Computed values

v2-sregTM gives orthorhombic Ir₅Ni in Amm2, orthorhombic (pressurized to 8 GPa) a N(E) within ~0.2 eV of EF of 1.316 states/eV per atom.

MACE-MPA-0+D3(BJ) (machine-learned potential) gives rhombohedral Bi₂LaGaO₆ in R3, rhombohedral a lowest ω_opt(Γ) (< 0 if imaginary) of 77.42 1/cm.

DFT-r2SCAN gives orthorhombic La₂Cu₂O₅ in Pbam, orthorhombic (+0.8% (100) biaxial strain) a N(E) within ~0.4 eV of EF of 0.237 states/eV per atom, a strain-induced change in total energy of 0.928 meV per atom and an average of the two in-plane principal stresses (tension taken as positive) of 1.531 GPa.

r2SCAN+D3(BJ) predicts that cubic AsS in F4̄3m, cubic has a crystal density of 3.497 g cm⁻³, a ⟨dNN⟩ of 2.546 Å, an a-axis lattice constant of 5.879 Å and a shortest As nearest-neighbor distance of 2.546 Å. As measured, AsS (monoclinic) has a density of 3.5 g/cm³ (298 K).

MS-PBEl gives cubic Ba₂SrRuO₆ in Fm3̄m, cubic an average volume per atom of 16.0 Å^3/atom.

DFT-PBEsol predicts that monoclinic Cs₂NiIClBr₂ in Pm, monoclinic has a polycrystalline shear modulus in the Voigt-Reuss-Hill approximation of 5.87 GPa, a Hill-averaged Young's modulus of 14.63 GPa, a Poisson's ratio (Voigt–Reuss–Hill average) of 0.245, a longitudinal wave velocity of the polycrystalline aggregate of 2.132 km/s and a polycrystalline transverse sound velocity of 1.239 km/s.

optB88-vdW gives orthorhombic FeCo₆Pd in Pmm2, orthorhombic a N(E) within ~0.2 eV of EF of 0.949 states/eV per atom, a spin polarisation of the electronic states near the Fermi level of -66.98 % and a largest atomic spin magnetic moment of 2.569 μB.

GFN1-xTB (tight binding) predicts that tetragonal ordered Ga₀.₂Al₀.₈As in I4̄m2, tetragonal (-1% uniaxial strain parallel to [110]) has an average volume per atom of 22.1 Å^3/atom.

DFT-r2SCAN predicts that Ga4Al3InAs6Sb2 in Cm (+2.4% uniaxial strain along [100]) has a calculated band gap of 0.57 eV.

DFT (LDA) predicts that tetragonal FePt₂Zn in P4/mmm, tetragonal has an average volume per atom of 13.3 Å^3/atom.

HSE12 gives cubic CoAg₇ in Fm3̄m, cubic (remark: not the ground state) an average volume per atom of 17.2 Å^3/atom.

DFT-r2SCAN gives rhombohedral ordered Al₀.₅Ga₀.₅ in R3̄m, rhombohedral (-0.5% (0001) biaxial strain) (remark: doubtful: the k-mesh, or the interpolation on it, may be too coarse) a strain-induced change in total energy of 0.393 meV per atom and an average of the two in-plane principal stresses (tension taken as positive) of -0.733 GPa.